KNaZn2Sb2 in P-3m1 by PBEsol -> me* 0.06 m_e